{"formula": "Sr2ScTaO6", "sg": "#123", "xc": "PBEsol", "E_form [eV per atom]": -3.21}
{"formula": "GeSc2Se2Te2", "sg": "#160", "case": "at 3 GPa", "xc": "LDA", "density of states within about 0.2 eV of the Fermi energy [states/eV per atom]": 0.841}
{"formula": "Sr2ZrTiO6", "sg": "#38", "xc": "PBEsol", "a-axis length [angstrom]": 7.941, "b-axis lattice constant [angstrom]": 5.729, "c lattice constant [angstrom]": 5.792, "ρ [g/cm3]": 5.171, "average nearest-neighbor distance [angstrom]": 2.063, "distance from zirconium to the closest atom in its first coordination shell [angstrom]": 2.006}
{"formula": "Mg2SeSO2", "sg": "#160", "xc": "PBEsol", "E_form [eV per atom]": -1.21}
{"formula": "La2Mn2O7", "sg": "#227", "xc": "PBEsol", "E_form [eV per atom]": -2.55}
{"formula": "CoPd", "sg": "P-6m2", "case": "+2.4% uniaxial strain along [11-20], other dimensions held", "xc": "PBEsol", "remark": "doubtful", "strain energy Es [meV atom⁻¹]": 6.941}
{"formula": "Ba2ZrPbO6", "sg": "P4/mmm", "xc": "PBEsol", "average volume per atom [Å³/atom]": 15.1}
{"formula": "IrRuCo2", "sg": "#123", "xc": "LDA", "density of states within about 0.2 eV of the Fermi energy [states/eV per atom]": 1.465, "Fermi-surface average of vF [10⁵ m/s]": 3.606, "spin polarisation in the vicinity of the Fermi level [%]": 5.29, "max. atomic spin moment ms [μB]": 0.630}